First-principles data

formula; space group; system; method; result; observed
MnTl3; P42/mnm; (310) surface; r²SCAN; vacuum work function 3.8 eV; -
PdCrO4; Cmmm; -; r²SCAN; E_f -1.3 eV/atom; -
Sb2TeSe2; C2/m; -; HSE; theoretical smallest direct gap 0.81 eV; -
AcTaO4; I41/a; -; r²SCAN; cell volume per atom 15 Å³ per atom; -
lithium oxide (Li2O); Fm-3m; -; the RPA on formation and cohesion (on r2SCAN's orbitals); "E_coh (RPA) 3.82 eV/atom; RPA formation energy -2.05 eV/atom"; cohesive energy 1168 kJ/mol, or 4.035 eV per atom (atomization energy of the solid, per formula unit), formation enthalpy -596 kJ/mol (298 K)
MgHgSeS; R3m; -; the RPA on the volume (on r2SCAN's orbitals); RPA atomic volume 25.60 Å³ per atom; -
dimanganese arsenide (Mn2As); P4/nmm; -; r²SCAN; theoretical Eg 0.0 eV; -
TmNiGa; Pnma; (210) surface plane, spin-unpolarized; r²SCAN; surface energy σ 1.5 J m⁻²; -